We ran r²SCAN ΔSCF on r²SCAN+rVV10 geometries on a Cl atom (bonded to 2 Zn of the surface) of reacted SiHCl3 (split into Cl2HSi (on O) and Cl (on Zn)) on fluorinated wurtzite-phase ZnO(10-10) carrying 11.9 F/nm² (coverage 0.75 × 10¹⁴ cm⁻²) (remark: not checked against measurements; the surface is metastable, as it has a lower form; other products may be lower) and found that its chemical shift ΔEb of the chlorine 2p3/2 binding energy relative to chlorine bonded to silicon in SiHCl3 vapour is -0.96 eV, its initial-state contribution to the chlorine 2p3/2 chemical shift from chlorine bonded to silicon in SiHCl3 vapour is 0.37 eV and its Cl 2p3/2 BE shift due to final-state effects, referenced to Cl bound to Si in SiHCl3 vapor is -1.33 eV.
When a Cl atom (in Cl3W; bonded to W; one of 3 alike) of the adsorbed product of the step WCl4* → WCl3* + Cl* (earlier: WCl5 dissociates at its bond to Cl) on adsorbate-free Pt(111) (coverage 0.94 × 10¹⁴ cm⁻²) is calculated with RPBE ΔSCF on r²SCAN+rVV10 geometries (remark: not checked against measurements; the program warned about the relaxation's electronic state; the product may have lower forms), the Cl 2p3/2 binding energy shift relative to Cl bonded to H in gas-phase HCl (work function of the adsorbate-free surface added) is -3.55 eV.
We ran HSE06 ΔSCF on r²SCAN+rVV10 geometries on a Cl atom (bonded to 2 Hf of the surface; Cl-surface Hf 2.51 to 2.79 Å) of reacted Si2Cl6 (split into Cl4Si2 (on O) and 2 × Cl (on Hf)) on clean monoclinic HfO2(001) surface (coverage 0.95 × 10¹⁴ cm⁻²) (remark: not checked against measurements; the surface is metastable, as it has a lower form; other products may be lower) and found that its chemical shift ΔEb of the chlorine 2p3/2 binding energy relative to chlorine bonded to silicon in Si2Cl6 vapour is -1.56 eV.
When a Cl atom (bonded to 2 In of the surface) of reacted SiMe3Cl (split into C3H9FSi (with F from the slab, with no bond to the surface) and Cl (on In)) on fluorinated (111) surface of cubic bixbyite In2O3 with 3.4 bridging F atoms per nm² (coverage 0.56 × 10¹⁴ cm⁻²) is calculated with HSE06 ΔSCF on r²SCAN+rVV10 geometries (remark: not checked against measurements; other products may be lower), the ΔBE(Cl 2p3/2) relative to gas-phase (CH3)3SiCl (Cl bonded to Si) is -1.23 eV.
We ran r²SCAN ΔSCF on r²SCAN+rVV10 geometries on a Cl atom (bonded to W) of intact adsorbed WCl5 on adsorbate-free Rh(111) (coverage 1.01 × 10¹⁴ cm⁻²) (remark: not checked against measurements; includes a rearrangement of the slab; may be in another magnetic state; at best metastable, as a reacted form is lower; a charge-transfer final state, so the main line may lie higher; may include a change of magnetic state) and found that its Cl 2p3/2 binding energy shift relative to Cl bonded to H in gas-phase HCl (work function of the adsorbate-free surface added) is -4.81 eV and its Cl 2p3/2 BE shift due to final-state effects, referenced to Cl bound to H in HCl vapor (WF of the adsorbate-free surface added to the BE) is -4.18 eV.
We ran r²SCAN ΔSCF on r²SCAN+rVV10 geometries on a Cl atom (bonded to B; Cl-B 1.90 Å; one of 2 alike) of intact adsorbed BCl3 on bare (110) face of GaAs (coverage 0.74 × 10¹⁴ cm⁻²) (remark: not checked against measurements) and found that its chemical shift ΔEb of the chlorine 2p3/2 binding energy relative to chlorine bonded to boron in BCl3 vapour is -2.61 eV, its initial-state contribution to the chlorine 2p3/2 chemical shift from chlorine bonded to boron in BCl3 vapour is -0.22 eV and its Cl 2p3/2 BE shift due to final-state effects, referenced to Cl bound to B in BCl3 vapor is -2.39 eV.
When a Cl atom (in Cl3Mo; bonded to Mo, and to Si of the surface; one of 2 alike) of reacted MoCl5 (split into Cl3Mo (on Si) and 2 × Cl (on Si)) on p(2×2) asymmetric-dimer reconstruction of clean Si(100) (coverage 0.85 × 10¹⁴ cm⁻²) is calculated with PBEsol ΔSCF on r²SCAN+rVV10 geometries (remark: not checked against measurements; other products may be lower), the chemical shift ΔEb of the chlorine 2p3/2 binding energy relative to chlorine bonded to hydrogen in HCl vapour is -3.43 eV.
When a Cl atom (in Cl3Si; bonded to Si; one of 2 alike) of reacted SiCl4 (split into Cl3Si (on Cu and O) and Cl (on Cu)) on bare (111) face of Cu2O (coverage 0.81 × 10¹⁴ cm⁻²) is calculated with r²SCAN ΔSCF on r²SCAN+rVV10 geometries (remark: not checked against measurements; another termination may be more stable; the surface is metastable, as it has a lower form; includes a rearrangement of the slab; other products may be lower; less sure, as electrons probably drifted into a level that the hole pulls down), the chemical shift ΔEb of the chlorine 2p3/2 binding energy relative to chlorine bonded to silicon in SiCl4 vapour is -1.17 eV and the Cl 2p3/2 BE shift due to final-state effects, referenced to Cl bound to Si in SiCl4 vapor is -1.58 eV.
When a Cl atom (bonded to Al; one of 2 alike) of intact adsorbed AlMeCl2 on trimethylsilylated α-cristobalite SiO2(101) (2.4 OSiMe3/nm², 2.4 OH/nm²) (coverage 0.61 × 10¹⁴ cm⁻²) is calculated with PBEsol ΔSCF on r²SCAN+rVV10 geometries (remark: not checked against measurements; one of several forms of this termination), the core-level Cl 2p3/2 binding-energy shift (relative to Cl bonded to Al in gaseous AlMeCl2) is -2.30 eV.
When a Cl atom (bonded to 3 Co of the surface) of the adsorbed product of the step SiCl4 → SiCl3* + Cl* on bare Co(0001) (coverage 1.19 per nm²) is calculated with PBEsol ΔSCF on r²SCAN+rVV10 geometries (remark: not checked against measurements; the product may have lower forms), the Cl 2p3/2 binding energy shift relative to Cl bonded to Si in gas-phase SiCl4 (work function of the adsorbate-free surface added) is -2.91 eV.
When a Cl atom (in Cl2Si; bonded to Si; one of 2 alike) of the adsorbed product of the step SiCl3* → SiCl2* + Cl* (earlier: Si2Cl6 dissociates at its bond to SiCl3; SiCl3 = trichlorosilyl) on p(2×2) asymmetric-dimer reconstruction of clean Ge(100) (coverage 0.78 × 10¹⁴ cm⁻²) is calculated with HSE06 ΔSCF on r²SCAN+rVV10 geometries (remark: not checked against measurements; the product may have lower forms), the chemical shift ΔEb of the chlorine 2p3/2 binding energy relative to chlorine bonded to silicon in Si2Cl6 vapour is -2.60 eV.
When a Cl atom (bonded to 2 Ga of the surface) of reacted Cl2 (split into Cl (on O) and Cl (on Ga)) on pristine (010) facet of β-phase Ga2O3 (coverage 0.73 × 10¹⁴ cm⁻²) is calculated with PBEsol ΔSCF on r²SCAN+rVV10 geometries (remark: not checked against measurements; the surface is metastable, as it has a lower form; other products may be lower), the Cl 2p3/2 BE shift (reference: Cl attached to Cl in Cl2 vapor) is -2.42 eV.
We ran r²SCAN ΔSCF on r²SCAN+rVV10 geometries on a Cl atom (bonded to Nb; accepting an H bond from O; one of 5 alike) of intact adsorbed NbCl5 on hydroxyl-terminated α-Al2O3(0001) at a bridging OH coverage of 15.3 nm⁻² (coverage 0.73 × 10¹⁴ cm⁻²) (remark: not checked against measurements; a bond of the surface opens) and found that its Cl 2p3/2 BE shift from the 5-atom average of Cl bonded to Nb in gas-phase NbCl5 is -2.73 eV, its initial-state contribution to the Cl 2p3/2 core-level shift relative to Cl bonded to Nb in gaseous NbCl5, a mean over 5 such atoms is -1.88 eV and its core-hole screening (final-state) term of the Cl 2p3/2 shift relative to Cl bonded to Nb in gaseous NbCl5, a 5-atom average is -0.85 eV.
When a Cl atom (in BCl; bonded to B) of the adsorbed product of the step O-H* + O-BCl2* → (O)2BCl* + HCl (earlier: BCl3 binds at O-H and loses Cl as HCl) on amorphous InGaZnO4 with 6.9 OH groups/nm² (coverage 0.86 × 10¹⁴ cm⁻²) is calculated with r²SCAN ΔSCF on r²SCAN+rVV10 geometries (remark: not checked against measurements; one small patch, and a learned potential made the glass; the surface is metastable, as it has a lower form; the product may have lower forms), the chemical shift ΔEb of the chlorine 2p3/2 binding energy relative to chlorine bonded to boron in BCl3 vapour is -2.84 eV, the initial-state contribution to the chlorine 2p3/2 chemical shift from chlorine bonded to boron in BCl3 vapour is -1.68 eV and the Cl 2p3/2 BE shift due to final-state effects, referenced to Cl bound to B in BCl3 vapor is -1.16 eV.
When a Cl atom (in Cl3Si; bonded to Si, and to Mg of the surface; Cl-Si 2.19 Å, Cl-surface Mg 2.67 Å; one of 2 alike) of the adsorbed product of the step Si2Cl6 → SiCl3* + SiCl3* (SiCl3 = trichlorosilyl) on bare (100) face of MgO (coverage 0.71 × 10¹⁴ cm⁻²) is calculated with PBEsol ΔSCF on r²SCAN+rVV10 geometries (remark: not checked against measurements; the product may have lower forms), the chemical shift ΔEb of the chlorine 2p3/2 binding energy relative to chlorine bonded to silicon in Si2Cl6 vapour is -3.16 eV.
When a Cl atom (in Cl2H3N2Si; bonded to Si; one of 2 alike) of the adsorbed product of the step N-SiCl3* + N2H4 → N-SiCl2(NHNH2)* + HCl (earlier: SiCl4 binds at N-H and loses Cl as HCl) on NH2- and NH-covered beta-phase Si3N4(0001) (6.0 and 6.0 per nm², respectively) (coverage 0.67 × 10¹⁴ cm⁻²) is calculated with PBEsol ΔSCF on r²SCAN+rVV10 geometries (remark: not checked against measurements; the product may have lower forms), the chemical shift ΔEb of the chlorine 2p3/2 binding energy relative to chlorine bonded to silicon in SiCl4 vapour is -2.52 eV.